DFT results

According to DFT-PBEsol, a La5P4S(110) slab (I4/mmm) (11.9 Å slab) has a density of states within about 0.2 eV of the Fermi energy of 0.234 states/eV per atom.
According to DFT-HSE06, NaSrPb3B3N6 (R-3m) has a volume per atom of 15.5 A^3/atom.
According to SevenNet-0 (machine-learned potential), a neutral Lu-on-Rh antisite in C15 LuRh2 (Fd-3m) (24-atom cell, Lu-rich) has a formation energy E_f of -0.83 eV.
At the DFT-r2SCAN level, the neutral yttrium vacancy (V(Y)) (6-fold site) in YNi2Al3 (P6/mmm) (36-atom cell, chemical potentials of the pure elements) shows a formation energy E_f of 3.66 eV.
At the DFT-HSE06 level, PtPdAuGa (P4mm) shows a volume per atom of 15.4 A^3/atom.
At the DFT-r2SCAN level, Ca5RhPd4 (P4/mmm) shows a lattice parameter a of 3.541 Å, a lattice constant c of 16.75 Å, a crystal density of 5.763 g cm⁻³, a mean nearest-neighbour (NN) spacing of 3.006 Å and a smallest interatomic separation of 2.976 Å.
At the DFT-r2SCAN level, a neutral boron interstitial (B(i)) in Hf3C2Sn (P6_3/mmc) (36-atom cell, chemical potentials of the pure elements) shows a formation energy E_f of 2.92 eV.
At the DFT-HSE06 level, a Hf2NiGeSi(010) slab (C2/m) (3.9 Å slab) shows a vacuum work function of 4.38 eV.
At the GAM level, the neutral iridium vacancy (V(Ir)) in SrIrZnGa (R3m) (calculated in a cell of 32 atoms) shows a density of states within about 0.4 eV of the Fermi energy of 0.527 states/eV per atom.
According to r2SCAN+D3(BJ), TaTi2SnSe8 (P3m1) has a formation enthalpy of -0.96 eV per atom.
At the DFT-PBEsol level, Hf2Te3 (P21/m) (remark: doubtful) shows a density of states within about 0.2 eV of the Fermi energy of 0.489 states/eV per atom.
At the PET-MAD-S 1.6 (machine-learned potential) level, Pb4CdS5 (Immm) shows a lowest zone-center optical phonon frequency (negative if imaginary) of -46.37 cm⁻¹.
At the PBEsol+U level, substitutional vanadium on the hafnium site in Hf2MoO6 (C2/m) (with 25% vanadium) shows a total magnetic moment per cell of 5 Bohr magnetons and a largest atomic spin magnetic moment of 1.922 Bohr magnetons.
According to DFT-HSE06, the neutral cobalt vacancy (V(Co)) in Mg2RuCoSb2 (C2/c) (calculated in a cell of 24 atoms) (remark: doubtful: the cells may be in different spin or electronic states, so their differences needn't come from the stated change) has a total magnetic moment per cell of 3.642 Bohr magnetons and a largest atomic spin magnetic moment of 1.666 Bohr magnetons.
According to DFT-r2SCAN, Hf6GaSb2 (P-62m) has an incompressibility of 128 GPa.
At the DFT-PBEsol level, PdAgF6 (P-1) (remark: doubtful: the average over energy may be far from the value at the Fermi level itself, and can even change the other way) shows a density of states within about 0.4 eV of the Fermi energy of 0.591 states/eV per atom.
According to DFT-PBEsol, substitutional bismuth on the lead site (Bi(Pb)) in scrutinyite (lead dioxide) (site fraction 1/8) has a ΔE_sub of -0.76 eV.
At the DFT-r2SCAN level, a neutral platinum-on-tin antisite defect (Pt(Sn)) (10-fold site) in PtNi2Sn4 (R-3m) (calculated in a cell of 28 atoms) shows a mean outward displacement of first-shell atoms from the defect site of -0.062 Å and a maximum atomic displacement in the host lattice of 0.179 Å.
According to DFT-r2SCAN, a LaY2RhPd2Sn3(010) slab (Amm2) (19.4 Å slab) has a surface formation energy of 1.27 J/m².
At the DFT (LDA) level, the (11-20) surface of InVSe2 (P-6m2) (9.8 Å film) shows a vacuum work function of 4.75 eV.
According to DFT-r2SCAN, a potassium chromium disulfide(10-10) slab (P-3m1) (9.3 Å slab) has an electron affinity χ of 3.55 eV.
According to DFT-HSE06, substitutional sulfur on the selenium site (S(Se)) (3-fold site) in AgSe3I (Pmna) (site fraction 1/24) has a ΔE_sub of 0.16 eV.
At the DFT-HSE06 level, the (110) surface of WNi3Zn2 (P4/mmm) (5.6 Å film) shows a calculated bandgap energy of 0.00 eV.
At the DFT-r2SCAN level, Nb3VB4 (Pc) shows a formation enthalpy of -0.80 eV per atom.
At the DFT-HSE06 level, substitutional silver on the copper site (Ag(Cu)) in GeCu2O4 (C2/c) (site fraction 1/8) shows a calculated largest gap near EF of 2.287 eV, a calculated highest occupied to lowest unoccupied eigenvalue gap of 2.287 eV, a total magnetic moment per cell of 2 Bohr magnetons and a largest atomic spin magnetic moment of 0.762 Bohr magnetons.
According to MACE-MPA-0 (machine-learned potential), RuCu6Ni2 (Immm) has an arithmetic mean of the Voigt and Reuss shear moduli of 59.65 GPa, a Young's modulus (Voigt–Reuss–Hill average) of 158.6 GPa, a highest Γ-point phonon frequency of the simulation cell of 219.8 cm⁻¹, an energy of mixing ΔE_mix (reference states: RuNi8 and RuCu8, both in space group I4/mmm) of 30.36 meV/atom, a Poisson's ratio (Hill) of 0.329 and a polycrystalline longitudinal sound velocity of 5.042 km/s.
According to rVV10, the neutral sulfur vacancy (V(S)) (site 5 of 9) in Ta2W3S9Se (R3m) (calculated in a cell of 45 atoms) has a density of states within about 0.4 eV of the Fermi energy of 0.266 states/eV per atom.
According to DFT-r2SCAN, the neutral germanium vacancy (V(Ge)) in BaPtIrGe2 (I-4m2) (calculated in a cell of 25 atoms) has a mean outward displacement of first-shell atoms from the defect site of -0.127 Å and a maximum atomic displacement in the host lattice of 0.217 Å.
At the DFT-PBEsol level, Ta2NbW6Al3 (Immm) shows a crystal density of 14.34 g cm⁻³, a mean nearest-neighbour (NN) spacing of 2.731 Å, a lattice parameter a of 4.481 Å, a unit-cell parameter b of 6.305 Å, a lattice constant c of 13.43 Å and an average nearest-neighbor distance around Ta (CN = 8) of 2.745 Å.
At the DFT-PBEsol level, a barium monosilicide(010) slab (Pnma) (8.1 Å slab) shows a vacuum work function of 2.61 eV.
At the DFT (LDA) level, a (010) film of ScAsTe (approximately 8 Å thick, indexed in the unit cell of the ordered structure) shows a vacuum work function of 4.59 eV.
At the DFT-r2SCAN level, substitutional copper on the nickel site (Cu(Ni)) (site 3 of 4) in Sc2Ni9Ga (P4/mmm) (site fraction 1/36) shows a spin polarization near EF of -49.58 %.